| Formula | Symmetry | Method | Result |
|---|---|---|---|
| Pu2SrRbI8 | P2/m, No. 10 | r²SCAN+U | quadrupole coupling size (Sr) 27.0 MHz; highest NQR line (Sr) 4.32 MHz |
| GaZnMg14 | Amm2, No. 38 | r2SCAN | quadrupole coupling size (Ga) 12.2 MHz; highest NQR line (Ga) 6.17 MHz |